First-principles data

r2SCAN gives CuCoBr₄ (P2/m, monoclinic) a density of 4.77 g/cc, a ΔE vs. competing phases of 27 meV per atom and a cohesive energy of 2.84 eV per atom.
r2SCAN+rVV10 gives In4SbAs3 (P-43m) a density of 5.63 g/cc, a ΔE vs. competing phases of 18 meV per atom, a cohesive energy of 3.12 eV per atom and a total density of states (TDOS) at E_F of 0.00 per eV per atom.
r2SCAN predicts that the (100) CdAl₄O₇ surface (C2/c, monoclinic) has a specific surface energy of 1.4 J m⁻².
r2SCAN+rVV10 gives YSCl (Pmmn, orthorhombic) a total magnetic moment per atom of 0.0 μ_B/atom.
r2SCAN predicts that Ac₆OsO₁₂ (R-3, rhombohedral) has a modulus of rigidity (G) of 45 GPa and a modulus of elasticity in tension of 120 GPa.
r2SCAN+rVV10 gives Zn3BeTe4 (I-42m) (temperature: 300) a κ_L along c at room temperature (r2SCAN-BTE) of 15.11 W m⁻¹ K⁻¹.
HSE06 predicts that Al₂C (P6₃/mmc, hexagonal) has a calculated E_g of 0.4 eV.
HSE06 gives CdZn3S4 (Pmn21) a total magnetic moment per atom of 0.0 μ_B/atom.
r2SCAN predicts that Y2Pd4P3 (I-4m2) has an E_form of -1.1 eV per atom.
r2SCAN, harmonic gives GaTi₃N₂ (P6₃/mmc, hexagonal) a lowest zone-center optical phonon frequency from r2SCAN (imaginary modes shown as negative) of 83 1/cm, a max. phonon frequency at q = 0 (r2SCAN, without NAC) of 566 1/cm, a lowest wavenumber of the cell-doubling phonons calculated with r2SCAN (negative if imaginary) of 45 1/cm, a r2SCAN most negative phonon frequency (0 if no imaginary modes) of 0 1/cm, a max. phonon freq. (r2SCAN) of 596 1/cm and a ⟨ω_ph⟩ (r2SCAN) of 339 1/cm.
r2SCAN gives the (21-30) SrLa₄Si₃O₁₃ surface (P6₃, hexagonal) a specific surface energy of 1.4 J m⁻².
r2SCAN predicts that BaPdGe (P213) has a density of 6.66 g/cc, a ΔE vs. competing phases of -102 meV per atom, a cohesive energy of 4.16 eV per atom and a total density of states (TDOS) at E_F of 0.22 per eV per atom.
r2SCAN, for the best-conducting or the mean polarisation predicts that ordered ZrIn₀.₈Al₀.₂ (P4/mmm, tetragonal) (remark: above a zero of ε1 at 1.27 eV that is too damped to count) has a lowest plasmon energy ħω_p (highest-conductivity or averaged polarization) of 14.54 eV.
Boltzmann equation in r2SCAN, with Al's mass set to 3 gives ordered Sc₁.₅Al₀.₅N (P6₃/mmc, hexagonal) (temperature: 300, mass of: Al, mass: 3.0) (remark: without scattering by electrons; metallic, and in good metals electrons carry most of the heat; the lattice part leaves out scattering by electrons, so may be too high) a r2SCAN Boltzmann-transport lattice thermal conductivity κ_lat at room temperature, averaged over x, y and z, with the mass of one element artificially changed of 17.06 W m⁻¹ K⁻¹, a largest principal value of the r2SCAN BTE lattice thermal conductivity tensor at room temperature with the mass of one element artificially altered of 20.49 W m⁻¹ K⁻¹, a lowest directional κ_L at room temperature (r2SCAN, phonon BTE, mass of one element altered) of 10.20 W m⁻¹ K⁻¹, a κ_lat anisotropy ratio (max/min) at room temperature from the r2SCAN phonon BTE with mass substitution on a single element of 2.01, an isotopically pure average lattice thermal conductivity at room temperature (r2SCAN, BTE, one element's mass changed) of 17.06 W m⁻¹ K⁻¹ and an a-axis lattice thermal conductivity κ_lat at room temperature with mass substitution on one element (r2SCAN, phonon BTE) of 20.49 W m⁻¹ K⁻¹.
r2SCAN gives CuAl₃Sb₂Te₂ (P-4m2, tetragonal) a density of 4.70 g/cc, a ΔE vs. competing phases of 18 meV per atom and a cohesive energy of 3.37 eV per atom.
r2SCAN predicts that K₂CdO₂ (Pbcn, orthorhombic) has a total magnetic moment per atom of 0.0 μ_B/atom.
PBEsol predicts that Ti2ZnIn (P4/mmm) has a bulk modulus B_0 of 115 GPa.
the Boltzmann equation for a metal (on r2SCAN's electron-phonon coupling, with PBEsol's spin-orbit correction) predicts that ω-tungsten diboride has an electron λ_mfp (300 K, r2SCAN, any SOC correction applied) of 10.1 nm, an intrinsic (phonon-limited) resistivity ρ_e-ph at room temperature (r²SCAN plus SOC correction, if any) of 12.56 uOhm cm, a ρ(300 K) for 8 nm × 8 nm wire (r2SCAN, SOC-corrected where applicable) of 16.5 uOhm cm, a Drude scattering time τ at room temperature of 12.8 fs, a ρ_max/ρ_min over directions (r2SCAN, SOC-corrected where applicable) of 1.86 and a lowest principal value of ρ_e-ph at room temperature from r2SCAN with any correction for spin-orbit interaction of 8.70 uOhm cm.
r2SCAN predicts that Pd3Bi2 (Cmcm) has a density of 11.74 g/cc, a ΔE vs. competing phases of 26 meV per atom, a cohesive energy of 3.61 eV per atom and a total density of states (TDOS) at E_F of 0.50 per eV per atom.
an optimally tuned hybrid (PBE-based) gives Tb₂SeS₂ (Immm, orthorhombic) (remark: 4f levels left out) a calculated energy difference ΔE_g between the smallest direct and fundamental band gaps using the optimally tuned (OT) hybrid of 0.37 eV, a SR exact-exchange weight from optimal tuning of 36.1 % and a quadratic spread of the Wannier function used to tune the functional of 2.63 Å².
r2SCAN gives the (011) LiYSiO₄ surface (P2₁/c, monoclinic) a specific surface energy of 1.0 J m⁻².
r2SCAN predicts that NiAs-type PtBi (P63/mmc) has an E_form of -0.3 eV per atom.
Boltzmann equation in r2SCAN+rVV10 predicts that ordered Mg₀.₂Hg₀.₈Te (I-4, tetragonal) (temperature: 300) has a mean fractional phonon linewidth at room temperature from r²SCAN Boltzmann transport calculations of 10.11 %.
r2SCAN+rVV10 gives the (114) CsHg₃Bi surface (I4mm, tetragonal) a specific surface energy of 0.4 J m⁻².
the Bethe-Salpeter equation (on r2SCAN's bands) gives KScP₄O₁₂ (C2/c, monoclinic) a BSE binding energy of the lowest singlet exciton of 1.644 eV, a singlet–triplet exchange splitting of the lowest exciton of 23.5 meV and an energy of the first non-dark singlet exciton relative to the lowest singlet of 0.000 meV.
r2SCAN predicts that Ti4TaN4 (I4/m) has a bulk modulus B_0 of 270 GPa.
PBEsol gives TiV₂C₃ (P-3m1, trigonal) a smallest principal value of the phonon-limited resistivity tensor at room temperature of 36.91 uOhm cm, a resistivity anisotropy ρ_max/ρ_min of 1.02, a phonon-limited electrical resistivity at 77 K from the Ziman formula of 2.54 uOhm cm, a phonon-limited (1/ρ)(dρ/dT) at room temperature of 0.449 % per K, a Drude scattering time τ at room temperature of 6.6 fs and a plasma frequency (PBEsol) of 4.47 eV.
a fit to the RPA's screening (on r2SCAN's bands) gives ordered ZnTe₀.₅Se₀.₅ (R3m, rhombohedral) a range-separation parameter of the model dielectric function of 1.20 Å⁻¹.
time-dependent r2SCAN predicts that Fe₆Ge₂B (P-62m, hexagonal) has a main EELS peak energy (TDDFT) of 22.0 eV.
HSE06 predicts that SrLa₄ON₄ (I4, tetragonal) has an average volume per atom of 18 Å³/atom.
r2SCAN+D4 predicts that α-LiNH2 (I-4) has a total magnetic moment per atom of 0.0 μ_B/atom.
HSE06 gives In₂AlP₃ (I-4m2, tetragonal) a calculated E_g of 2.1 eV.